[r2SCAN+rVV10] C₇₂H₂₈ glass (at.%, 2.498 g/cm3) (remark: a learned potential made the glass): modulus of elasticity in tension = 380.381 GPa, mean coordination number ⟨r⟩ = 3.511, avg. bond length = 1.491 Å, formation energy relative to the pure elements = 0.328 eV per atom, pressure = 15.869 GPa